Simulation summary

r2SCAN meta-GGA run on Nb4C2AsP (P-6m2) finished: density of states at the Fermi level = 0.35 per eV per atom
r2SCAN meta-GGA run on hexagonal Pt3Ga2 (P63/mmc) finished: ρλ along the worst axis = 54.9 ×10⁻¹⁶ Ω m²
r2SCAN meta-GGA run on monoclinic RbYHgO3 (P21/m) finished: mean atomic volume = 19 Å3/atom
r2SCAN meta-GGA run on tetragonal LaNiAl3 (I4mm) finished: CIE L* = 77, redness (a*) = 3, colour coordinate b* = -1, CIELAB chroma C* = 3
r2SCAN+rVV10 run on TlTbS2 (R-3m) finished: VB1–VB2 splitting = 1.04 eV
r2SCAN meta-GGA run on tetragonal FePt5As (P4/mmm) finished: logarithmic derivative of the magnetic moment with respect to volume = 0.23, bulk modulus B = 217 GPa
r2SCAN meta-GGA run on monoclinic Li2Ta3N5 (C2/m) finished: unscreened free-carrier plasma energy ħω_p = 3.73 eV, minimum unscreened plasma energy over polarizations = 2.58 eV, lowest plasmon energy ħω_pl = 1.76 eV, spectral width of the transmission window above the plasmon = 0.00 eV, absorptance averaged over the solar spectrum in the opaque limit = 52 %, visible light transmittance of a 10 nm film = 60 %
r2SCAN meta-GGA run on orthorhombic Ca2Zn2Sn3 (Cmcm) finished: E_form = -0.4 eV/atom
r2SCAN meta-GGA run on Rh2IrPt2 (Immm) finished: G-modulus = 141 GPa, tensile modulus = 364 GPa, lateral contraction ratio ν = 0.30, mass per unit volume = 18.1 g/cc, bulk modulus B = 297 GPa, universal anisotropy factor AU = 0.26
r2SCAN+rVV10 run on orthorhombic Y5Sn2Sb2 (Cmce) finished: elastic stiffness constant C44 = 34.3 GPa, elastic stiffness constant C55 = 43.4 GPa, elastic stiffness constant C66 = 15.7 GPa
r2SCAN meta-GGA run on double perovskite Sr2DySbO6 finished: 2p orbital population per O atom (occupied states) = 5.1, oxygen 2p band centre (filled states only, valence band top at zero) = -1.47 eV
r2SCAN meta-GGA run on orthorhombic RhSbS (Pbca) finished: average QTAIM atomic volume of Rh = 16.9 Å^3, average QTAIM atomic volume of Sb = 20.7 Å^3, average QTAIM atomic volume of S = 19.2 Å^3